formula	case	theory	remark	step dipole moment per period (positive if it lowers the work function) [D]
NiSi2	close-packed ledge of type A, with a fourfold microfacet, on (111)-oriented surfaces, CaF2 type, unreconstructed, intact Si-Ni-Si terrace layer, step height 1 layer, vicinal plane (335), terrace width 12.1 Å, 3rd lowest-energy edge (PBEsol, midpoint μ), min. CN = 4 at Ni, ΔN_Si = −1 per period vs. bulk + terraces	PBEsol	rough, as it depends on the slab's thickness; such dipoles came out smaller than the few measured ones	0.067